crystal; space group; functional; formation energy [eV/atom]
Ta2NbN3; P-6m2; PET-MAD-S 1.6 (machine-learned potential); -1.36